Calculated properties

* WMoCuPt (Pmmm): PBEsol density of states within about 0.2 eV of the Fermi level 0.762 states/eV per atom, mean Fermi velocity 4.152 10⁵ m/s, shear modulus (Hill average) 99.15 GPa, Young's modulus (Hill average) 265.3 GPa, Poisson's ratio (Hill average) 0.338, longitudinal speed of sound in a polycrystal 5.088 km/s